First-principles data

Formula	Symmetry	System	experimental value	Method	Remark	Computed energy gap [eV]
B19 WIr	#51	-	-	HISS	-	0.0
Al₃Ga₃P₂As₄	#156	-	-	TPSSh	-	1.7
MnZn₂WO₆	#1	spins 120° spiral	-	HSE	-	2.4
LiCuGa2Te4	I-42m	-	-	HSE	-	1.0
AsSb5	Cm	-	-	r²SCAN+D3(BJ)	-	0.0
rhenium hexachloride	#162	+1% biaxial strain in the (0001) plane	-	r²SCAN+rVV10	-	0.0
Co₂AgAl₄	#166	no spin	-	r²SCAN	-	0.0
In₃AsS₃	#8	-1.5% biaxial strain in the (010) plane	-	HSE	-	1.3
Hf2Mn3Ga	R-3m	at 20 GPa	-	r²SCAN-L	-	0.0
monoclinic niobium ditelluride	-	+4.5% biaxial strain in the (010) plane	unstrained NbTe2 (C2/m): band gap 0 eV (a metal, no gap)	r²SCAN	-	0.0
ordered MoS₀.₅Te₁.₅	#187	P3m1 order with 12% unlike pairs	-	MS1	doubtful: a label or description may not fit the structure that was computed	0.0
PtPd₂Cu₉	#123	-	-	r²SCAN-L	-	0.0